crystal	space group	method	result
Li2AgAsSe4	I-4	r2SCAN+rVV10	me* in the ab plane 0.84 mₑ; me* along c 4.0 mₑ
monoclinic NaCuRe2O8	C2/m	DFT-r2SCAN	electron effective mass along b 2.9 mₑ; effective mass mn* for electrons 7° away from the a axis 4.3 mₑ; me* at 7° from the ab-plane normal 8.2 mₑ